tetragonal Ru2SrBaO6 (#123) | DFT-PBEsol (remark: doubtful) | maximum local spin moment 1.157 μB